First-principles data

- Cu2SiTe3 (11-1) surface (space group Cc, #9), 2 Te termination above CuSi, from the bulk band edges: HSE06 ionization potential 4.89 eV